Calculated properties

NbP₄O₁₂ (C2/c)
functional: DFT (r2SCAN)
formation energy: -2.3 eV/atom

LiTaIrAl (F-43m)
functional: DFT (r2SCAN)
distance to the next valence band: 1.97 eV

Hf2TaTe6 (C2/m)
functional: r²SCAN+rVV10
formation energy: -0.8 eV/atom

CuInSeS (I2₁2₁2₁)
functional: DFT (r2SCAN)
mean Bader charge (Cu): 0.48 e
mean Bader charge (In): 1.20 e
mean Bader charge (Se): -0.76 e
mean Bader charge (S): -0.91 e

SrCuAs (P6̄m2)
functional: DFT (r2SCAN)
formation energy: -0.9 eV/atom

V₄C₂PS (P6̄m2)
functional: DFT (r2SCAN)
field gradient Vzz (C): 0.47 ×10²¹ V/m²
field gradient's asymmetry (C): 0.00
field gradient Vzz (P): -3.24 ×10²¹ V/m²
field gradient's asymmetry (P): 0.00
field gradient Vzz (S): 1.97 ×10²¹ V/m²
field gradient's asymmetry (S): 0.00

Sr₂Cu₃AuAs₄ (P4̄m2)
functional: DFT (r2SCAN)
volume: 19 Å³/atom

Ta₂V₃Mn (P6₃/mmc)
functional: DFT (r2SCAN)
mean Bader charge (Ta): 0.37 e
mean Bader charge (V): 0.17 e
mean Bader charge (Mn): -1.26 e

MgAlC (R3̄m)
functional: r²SCAN+rVV10
formation energy: -0.1 eV/atom

FeCo₂Al₄ (I4/mmm)
functional: DFT (r2SCAN)
mean Bader charge (Fe): -2.45 e
mean Bader charge (Co): -2.20 e
mean Bader charge (Al): 1.71 e

LiAg2BrCl2 (Cmc21)
functional: r²SCAN + SOC
valence spin splitting: 65 meV
conduction spin splitting: 0.00 meV
conduction spin splitting coefficient α: 0.07 eV Å

PrBi₂O₄Br (P4/mmm)
functional: DFT (r2SCAN)
field gradient Vzz (Bi): -19.1 ×10²¹ V/m²
field gradient's asymmetry (Bi): 0.00
quadrupole coupling size (Bi): 195 MHz
highest NQR line (Bi): 32.5 MHz
field gradient Vzz (O): 7.64 ×10²¹ V/m²
field gradient's asymmetry (O): 0.87

ZnC₄O₄·2H₂O (C2/c)
functional: DFT (r2SCAN)
electron effective mass: 9.80 m_e

Ni₅SnSb (P4/mmm)
functional: DFT (r2SCAN)
electrons per atom (filled shells, Ni 3d): 9.0
band centre from the Fermi level (filled shells, Ni 3d): -1.99 eV
electrons per atom (filled shells, Sn 5s): 1.4
band centre from the Fermi level (filled shells, Sn 5s): -8.98 eV
electrons per atom (filled shells, Sn 5p): 3.1
band centre from the Fermi level (filled shells, Sn 5p): -4.66 eV

CaYNi₄ (F4̄3m)
functional: DFT (r2SCAN)
volume: 15 Å³/atom

orthorhombic AgSCN (Pnnm)
functional: r²SCAN shifted to the HSE06 gap
onset of direct absorption at 1 per μm: 3.82 eV
calculated onset above band gap: 0.26 eV
onset of direct absorption at 10 per μm: 4.63 eV
direct absorption at 589 nm: 0.00 per μm
efficiency of an ideal solar cell 0.5 μm thick by direct absorption: 0.3 %